Computed values

When the reaction O-H* + MoCl5 → O-MoCl4* + HCl at a full inhibitor layer of (tert-butyl)(dimethylamino)dimethylsilane (bound by SiMe2(tBu)(NMe2) + H* → SiC6H15* + C2H7N; 2.1 per nm²) on amorphous SiO2 with 4.1 OH/nm² (lateral cell area: 1.45 nm²) is calculated with HSE06-D3(BJ)//r²SCAN+rVV10 (remark: not checked against measurements; one patch of a glass that a learned potential made; the slab has a lower form), the transition-state energy relative to the separated reactants is 0.54 eV, the activation energy from the adsorbed state is 1.40 eV, the ETS(inhibited) − ETS(uninhibited), each at its best site is 1.05 eV, the ΔE_rxn (separated reactants → adsorbed products) is 0.27 eV and the reaction energy from the separated reactants to the separated products is -0.12 eV.